Relaxed structures from a DFT study of the aqueous cleavage of the Si-C bond of SiF3-CH2NH2 (a cluster model of a low-k film, as made or after a plasma) by F⁻; 3 further explicit waters

They can include metastable forms and fragments. Learned potentials proposed many of the starting structures.

The reactants' complex (1 C, 4 F, 10 H, 1 N, 3 O and 1 Si atoms, charge -1, singlet), relaxed in B3LYP-D4 in a continuum of water:
20
pbc="F F F"
N 0.994 -1.406 -0.85
C 2.051 -0.941 0.061
Si 1.546 0.518 1.057
F 0.363 0.232 2.091
F 1.035 1.742 0.165
F 2.758 1.079 1.928
F -2.748 0.428 -0.575
O -1.605 -1.825 0.2
O -0.932 1.235 -2.241
O -2.282 1.866 1.528
H 1.294 -2.269 -1.307
H 0.834 -0.728 -1.598
H 3.006 -0.69 -0.441
H 2.288 -1.738 0.787
H -2.066 -0.994 -0.084
H -0.68 -1.711 -0.141
H -1.631 0.924 -1.598
H -0.213 1.557 -1.678
H -2.461 1.306 0.719
H -1.552 1.415 1.977

The products' complex (1 C, 4 F, 10 H, 1 N, 3 O and 1 Si atoms, charge -1, singlet), relaxed in B3LYP-D4 in a continuum of water:
20
pbc="F F F"
N 0.25 1.325 -1.118
C -0.886 2.009 -0.487
Si 1.828 -0.485 1.838
F 3.46 -0.699 1.886
F 1.093 -0.092 3.258
F 2.091 1.175 1.555
F 1.635 -2.127 2.229
O -2.119 -1.127 -2.252
O 0.972 -0.682 0.449
O -0.855 -2.512 -0.219
H -2.354 -0.264 -1.881
H -0.029 0.932 -2.02
H -0.567 2.438 0.475
H -1.311 2.819 -1.105
H -1.687 -1.608 -1.505
H -0.159 -1.871 0.093
H -1.684 1.279 -0.279
H 0.764 0.136 -0.144
H 1.001 1.989 -1.315
H -1.442 -2.635 0.541

An intermediate (1 C, 4 F, 10 H, 1 N, 3 O and 1 Si atoms, charge -1, singlet), relaxed in B3LYP-D4 in a continuum of water:
20
pbc="F F F"
N 0.346 -1.248 1.224
C 1.103 0.036 1.198
Si 1.447 0.812 -0.497
F 2.122 2.176 0.304
F 0.824 -0.556 -1.344
F 2.908 0.528 -1.2
F -2.186 -0.977 0.684
O -1.645 -1.831 -1.758
O -2.321 1.49 -0.224
O 0.343 1.777 -1.308
H -0.693 -1.121 0.99
H 0.729 -1.923 0.554
H 0.553 0.754 1.822
H 2.073 -0.131 1.691
H -1.948 -1.561 -0.854
H -0.76 -1.426 -1.806
H -2.297 0.566 0.138
H -1.446 1.602 -0.644
H 0.391 -1.684 2.152
H 0.454 2.721 -1.121

An intermediate (1 C, 4 F, 10 H, 1 N, 3 O and 1 Si atoms, charge -1, singlet), relaxed in B3LYP-D4 in a continuum of water:
20
pbc="F F F"
N 1.522 -0.081 -0.292
C 0.324 0.377 -1.072
Si -1.349 0.39 -0.065
F -0.576 -0.131 1.405
F -2.849 0.456 0.784
F -2.143 1.031 -1.462
F -1.046 2.055 0.477
O 1.44 2.281 1.479
O 0.447 -2.755 0.14
O -1.691 -1.298 -0.528
H 1.677 0.543 0.518
H 2.381 -0.078 -0.854
H 0.563 1.381 -1.448
H 0.248 -0.289 -1.943
H 0.494 2.263 1.202
H 1.421 2.137 2.436
H -0.399 -2.284 -0.118
H 0.658 -3.327 -0.612
H 1.371 -1.049 0.047
H -2.494 -1.622 -0.095

A reactant or product on its own (1 C, 3 F, 4 H, 1 N and 1 Si atoms, singlet), relaxed in B3LYP-D4 in a continuum of water:
10
pbc="F F F"
N 1.135 0.124 1.022
C -0.263 0.275 0.592
Si -0.442 -0.166 -1.182
F 0.353 0.814 -2.162
F -1.962 -0.135 -1.673
F 0.101 -1.63 -1.522
H 1.262 0.545 1.944
H 1.379 -0.863 1.12
H -0.56 1.335 0.673
H -1.003 -0.297 1.188
